Simulation summary

crystal & case & method & remark & result \\
\hline
adlayer of cod on Al-terminated θ-CuAl2(001) & 1.83 nm² cell, cod: 1,5-cyclooctadiene & r2SCAN+rVV10//rev-vdW-DF2 & not checked against measurements & average binding energy per adsorbate at 0.5 per nm², with negative meaning bound -1.44 eV; average binding energy per adsorbate at 1.1 per nm², with negative meaning bound -1.48 eV; average binding energy per adsorbate at 1.6 per nm², with negative meaning bound -1.41 eV; average binding energy per adsorbate at 2.2 per nm², with negative meaning bound -1.37 eV; average binding energy per adsorbate at 2.7 per nm², with negative meaning bound -1.33 eV; average binding energy per adsorbate at 3.3 per nm², with negative meaning bound -1.20 eV \\
CH3(ads) on Ni(111) & A = 0.85 nm² & RPBE//rev-vdW-DF2 & not checked against measurements & average binding energy per adsorbate at 1.2 per nm², with negative meaning bound -1.50 eV; average binding energy per adsorbate at 3.5 per nm², with negative meaning bound -1.45 eV; average binding energy per adsorbate at 4.7 per nm², with negative meaning bound -1.42 eV; average binding energy per adsorbate at 5.9 per nm², with negative meaning bound -1.37 eV; average binding energy per adsorbate at 7.1 per nm², with negative meaning bound -1.30 eV; average binding energy per adsorbate at 8.3 per nm², with negative meaning bound -1.25 eV \\
NO(ads) on Ru(0001) & A = 1.02 nm² & optB88-vdW//rev-vdW-DF2 & lies above a mixture of thinner and denser layers in rev-vdW-DF2 & average binding energy per adsorbate at 5.9 per nm², with negative meaning bound -2.61 eV \\
PF3/NiAl(100) adlayer system with Al termination & A = 1.0 nm² & RPBE//rev-vdW-DF2 & not checked against measurements & average binding energy per adsorbate at 1.0 per nm², with negative meaning bound -1.61 eV; average binding energy per adsorbate at 2.0 per nm², with negative meaning bound -1.53 eV; average binding energy per adsorbate at 3.0 per nm², with negative meaning bound -1.46 eV \\
CH3(ads) on Pt(111) & A = 1.29 nm² & optB88-vdW//rev-vdW-DF2 & - & average binding energy per adsorbate at 10.1 per nm², with negative meaning bound -1.83 eV; average binding energy per adsorbate at 10.9 per nm², with negative meaning bound -1.68 eV \\
NO/Al3Ti(110) adlayer system with Al termination & A = 1.4 nm² & rev-vdW-DF2 & not checked against measurements & average binding energy per adsorbate at 0.7 per nm², with negative meaning bound -3.08 eV \\
CO adlayer on the Si-terminated MoSi2(112) surface (tetragonal phase) & A = 1.24 nm² & r2SCAN+rVV10//rev-vdW-DF2 & not checked against measurements; the surface itself rearranges; lies above a mixture of thinner and denser layers in rev-vdW-DF2 & average binding energy per adsorbate at 3.2 per nm², with negative meaning bound -0.67 eV; average binding energy per adsorbate at 4.8 per nm², with negative meaning bound -0.67 eV \\
an adlayer of AlF on Al/Ir-terminated IrAl(110) & 1.02 nm² cell & optB88-vdW//rev-vdW-DF2 & not checked against measurements & average binding energy per adsorbate at 11.7 per nm², with negative meaning bound -2.53 eV \\
CH3 on γ-phase TiAl(110) with Al termination & A = 1.37 nm² & r2SCAN+rVV10//rev-vdW-DF2 & not checked against measurements; the slab's lower magnetic state isn't used & average binding energy per adsorbate at 0.7 per nm², with negative meaning bound -1.69 eV \\
AlF(ads) on Rh(111) & A = 1.01 nm² & rev-vdW-DF2 & not checked against measurements & average binding energy per adsorbate at 1.0 per nm², with negative meaning bound -3.17 eV; average binding energy per adsorbate at 7.9 per nm², with negative meaning bound -3.57 eV; average binding energy per adsorbate at 8.9 per nm², with negative meaning bound -3.50 eV; average binding energy per adsorbate at 11.9 per nm², with negative meaning bound -3.41 eV; average binding energy per adsorbate at 13.9 per nm², with negative meaning bound -3.16 eV; average binding energy per adsorbate at 14.9 per nm², with negative meaning bound -2.99 eV \\
an adlayer of PhEt on Mo(111) & 1.55 nm² cell, PhEt: ethylbenzene & r2SCAN+rVV10//rev-vdW-DF2 & not checked against measurements; lies above a mixture of thinner and denser layers in rev-vdW-DF2 & average binding energy per adsorbate at 1.3 per nm², with negative meaning bound -2.44 eV \\
an adlayer of NO on Si-terminated HfSi(210) (axes b < c < a) & 1.07 nm² cell & rev-vdW-DF2 & not checked against measurements; at best metastable in rev-vdW-DF2; lies above a mixture of thinner and denser layers in rev-vdW-DF2 & average binding energy per adsorbate at 6.5 per nm², with negative meaning bound -2.74 eV \\
an adlayer of CO on Mo/N-terminated β-Mo2N(001) & 1.08 nm² cell & rev-vdW-DF2 & not checked against measurements & average binding energy per adsorbate at 13.0 per nm², with negative meaning bound -1.30 eV \\
PF3 adsorbed on Ni-terminated δ-Ni2Si(100) (axes b < a < c) & A = 1.05 nm² & rev-vdW-DF2 & not checked against measurements; at best metastable in rev-vdW-DF2; a forced packing, past saturation & average binding energy per adsorbate at 6.7 per nm², with negative meaning bound -0.90 eV; average binding energy per adsorbate at 7.6 per nm², with negative meaning bound -0.52 eV \\
NO* on Ru/Si-terminated RuSi(110) (CsCl-type) & A = 0.97 nm² & r2SCAN+rVV10//rev-vdW-DF2 & not checked against measurements & average binding energy per adsorbate at 1.0 per nm², with negative meaning bound -1.92 eV; average binding energy per adsorbate at 4.1 per nm², with negative meaning bound -1.82 eV; average binding energy per adsorbate at 6.2 per nm², with negative meaning bound -1.75 eV; average binding energy per adsorbate at 8.2 per nm², with negative meaning bound -1.70 eV; average binding energy per adsorbate at 9.3 per nm², with negative meaning bound -1.63 eV; average binding energy per adsorbate at 10.3 per nm², with negative meaning bound -1.47 eV \\
an adlayer of CH3 on Hf/N-terminated HfN(100) & 1.03 nm² cell & RPBE//rev-vdW-DF2 & not checked against measurements; the surface itself rearranges; at best metastable in rev-vdW-DF2; a forced packing, past saturation; the program warned about an electronic state & average binding energy per adsorbate at 13.6 per nm², with negative meaning bound -0.35 eV \\
CO(ads) on RhAl(110), mixed Al–Rh termination & A = 1.01 nm² & rev-vdW-DF2 & not checked against measurements; a forced packing, past saturation & average binding energy per adsorbate at 12.9 per nm², with negative meaning bound -0.98 eV; average binding energy per adsorbate at 13.8 per nm², with negative meaning bound -0.85 eV; average binding energy per adsorbate at 15.8 per nm², with negative meaning bound -0.63 eV \\
CO* adlayer on ε-TaN(10-11) (N termination) & A = 1.12 nm² & optB88-vdW//rev-vdW-DF2 & not checked against measurements & average binding energy per adsorbate at 0.9 per nm², with negative meaning bound -1.94 eV; average binding energy per adsorbate at 3.6 per nm², with negative meaning bound -1.83 eV; average binding energy per adsorbate at 5.4 per nm², with negative meaning bound -1.61 eV; average binding energy per adsorbate at 7.1 per nm², with negative meaning bound -1.47 eV; average binding energy per adsorbate at 8.9 per nm², with negative meaning bound -1.32 eV; average binding energy per adsorbate at 10.7 per nm², with negative meaning bound -1.19 eV \\
NH3(ads) on Ti5Si3(0001), mixed Si–Ti termination & A = 1.44 nm² & optB88-vdW//rev-vdW-DF2 & not checked against measurements; its magnetic state may differ from rev-vdW-DF2's & average binding energy per adsorbate at 6.3 per nm², with negative meaning bound -0.92 eV \\
CO(ads) on CoAl(110), mixed Al–Co termination & A = 0.91 nm² & rev-vdW-DF2 & not checked against measurements; at best metastable in rev-vdW-DF2; a forced packing, past saturation & average binding energy per adsorbate at 15.4 per nm², with negative meaning bound -1.00 eV \\
CH3(ads) on TiN(100), mixed N–Ti termination & A = 1.07 nm² & RPBE//rev-vdW-DF2 & not checked against measurements; the surface itself rearranges; a forced packing, past saturation & average binding energy per adsorbate at 11.2 per nm², with negative meaning bound -0.48 eV; average binding energy per adsorbate at 12.1 per nm², with negative meaning bound 0.09 eV \\
C6H6(ads) on W(110) & A = 1.78 nm² & r2SCAN+rVV10//rev-vdW-DF2 & not checked against measurements & average binding energy per adsorbate at 0.6 per nm², with negative meaning bound -2.95 eV; average binding energy per adsorbate at 1.1 per nm², with negative meaning bound -2.92 eV; average binding energy per adsorbate at 1.7 per nm², with negative meaning bound -2.86 eV; average binding energy per adsorbate at 2.2 per nm², with negative meaning bound -2.82 eV; average binding energy per adsorbate at 2.8 per nm², with negative meaning bound -2.33 eV \\
an adlayer of NO on Si-terminated NbSi2(10-12) & 1.53 nm² cell & r2SCAN+rVV10//rev-vdW-DF2 & not checked against measurements; the surface itself rearranges; at best metastable in rev-vdW-DF2 & average binding energy per adsorbate at 10.4 per nm², with negative meaning bound -1.97 eV \\
PF3(ads) on CoSi2(110), mixed Co–Si termination & A = 1.21 nm² & RPBE//rev-vdW-DF2 & not checked against measurements & average binding energy per adsorbate at 0.8 per nm², with negative meaning bound -0.94 eV; average binding energy per adsorbate at 1.6 per nm², with negative meaning bound -0.94 eV; average binding energy per adsorbate at 2.5 per nm², with negative meaning bound -0.91 eV; average binding energy per adsorbate at 3.3 per nm², with negative meaning bound -0.90 eV; average binding energy per adsorbate at 4.1 per nm², with negative meaning bound -0.71 eV; average binding energy per adsorbate at 4.9 per nm², with negative meaning bound -0.56 eV \\
PF3/Mo5Si3(110) adlayer system with Si termination & A = 1.01 nm² & RPBE//rev-vdW-DF2 & not checked against measurements; at best metastable in rev-vdW-DF2 & average binding energy per adsorbate at 5.0 per nm², with negative meaning bound 0.00 eV \\
CO overlayer on C54 TiSi2(131) (mixed Si/Ti termination, a < b < c) & A = 1.11 nm² & r2SCAN+rVV10//rev-vdW-DF2 & not checked against measurements; lies above a mixture of thinner and denser layers in rev-vdW-DF2 & average binding energy per adsorbate at 11.8 per nm², with negative meaning bound -1.08 eV \\
adlayer of cod on Si-terminated IrSi(011) (axes b < a < c) & 1.57 nm² cell, cod: 1,5-cyclooctadiene & r2SCAN+rVV10//rev-vdW-DF2 & not checked against measurements; at best metastable in rev-vdW-DF2; a forced packing, past saturation & average binding energy per adsorbate at 5.1 per nm², with negative meaning bound 1.29 eV \\
AlCl(ads) on Cu(111) & A = 0.9 nm² & optB88-vdW//rev-vdW-DF2 & not checked against measurements & average binding energy per adsorbate at 1.1 per nm², with negative meaning bound -2.10 eV; average binding energy per adsorbate at 6.7 per nm², with negative meaning bound -2.25 eV; average binding energy per adsorbate at 10.0 per nm², with negative meaning bound -2.08 eV \\
CH3/NiSi2(111) adlayer system with Si termination & A = 1.15 nm² & rev-vdW-DF2 & not checked against measurements & average binding energy per adsorbate at 0.9 per nm², with negative meaning bound -2.70 eV; average binding energy per adsorbate at 3.5 per nm², with negative meaning bound -2.63 eV; average binding energy per adsorbate at 5.2 per nm², with negative meaning bound -2.58 eV; average binding energy per adsorbate at 7.8 per nm², with negative meaning bound -2.54 eV \\
CO/TaSi2(10-12) adlayer system with Si termination & A = 1.53 nm² & rev-vdW-DF2 & not checked against measurements; at best metastable in rev-vdW-DF2; lies above a mixture of thinner and denser layers in rev-vdW-DF2 & average binding energy per adsorbate at 11.8 per nm², with negative meaning bound -0.77 eV \\
adlayer of iPr-dad on Co/Si-terminated CoSi(100) & 1.56 nm² cell, iPr-dad: 1,4-diisopropyl-1,4-diazabutadiene & optB88-vdW//rev-vdW-DF2 & not checked against measurements & average binding energy per adsorbate at 0.6 per nm², with negative meaning bound -2.74 eV; average binding energy per adsorbate at 1.3 per nm², with negative meaning bound -2.75 eV; average binding energy per adsorbate at 1.9 per nm², with negative meaning bound -2.39 eV; average binding energy per adsorbate at 2.6 per nm², with negative meaning bound -1.73 eV \\
PF3(ads) on RuAl(110), mixed Al–Ru termination & A = 1.01 nm² & rev-vdW-DF2 & not checked against measurements; a forced packing, past saturation & average binding energy per adsorbate at 6.9 per nm², with negative meaning bound -1.19 eV \\